Simulation summary

TiMo6 (R-3m)
functional: HSE12s
N(E) within ~0.2 eV of EF: 0.418 states/eV per atom

CrO2Sn (P63/mmc, hexagonal)
functional: DFT (PBEsol)
remark: doubtful: the average over energy may be far from the value at the Fermi level itself, and can even change the other way
N(E) within ~0.2 eV of EF: 0.137 states/eV per atom
spin polarization ratio near the Fermi energy: 26.21 %

Fe2V (I4/mmm, tetragonal)
functional: TM
remark: doubtful
N(E) within ~0.2 eV of EF: 0.563 states/eV per atom
⟨vF⟩: 3.888 10⁵ m/s
spin polarization ratio near the Fermi energy: 5.35 %
maximum atom-resolved spin moment: 2.102 μB

ReB2-type ruthenium diboride, +2% uniaxial strain along [0001], other dimensions held
functional: r2SCAN+SOC
remark: doubtful
N(E) within ~0.2 eV of EF: 0.349 states/eV per atom

Ca4Fe (Pm-3m, cubic)
functional: DFT (PBEsol)
N(E) within ~0.2 eV of EF: 1.113 states/eV per atom
spin polarization ratio near the Fermi energy: -37.07 %
isotropic shear modulus μ (Hill approximation): 13.97 GPa
Hill Young's modulus EH: 34.66 GPa
elastic stiffness coefficient c11: 48.12 GPa
elastic stiffness coefficient c12: 9.37 GPa

BLa2 (R-3m, rhombohedral)
functional: optB86b-vdW+U+SOC
N(E) within ~0.2 eV of EF: 1.055 states/eV per atom

Au4PdSc (C2/m, monoclinic)
functional: DFT (PBEsol)
N(E) within ~0.2 eV of EF: 0.433 states/eV per atom
isotropic shear modulus μ (Hill approximation): 46.05 GPa
Hill Young's modulus EH: 126.3 GPa
ħω_p (directional average): 4.383 eV
ρ × λ (directional average): 14.83 10⁻¹⁶ Ω m²
νH: 0.371

ordered AlP0.8Sb0.2 (R3m, rhombohedral), +0.5% biaxial strain in the (0001) plane
functional: DFT (PBEsol)
N(E) within ~0.2 eV of EF: 0.052 states/eV per atom
energy difference ΔE with respect to the unstrained lattice: 0.488 meV atom⁻¹
half-trace of the in-plane stress tensor (compression negative): 0.762 GPa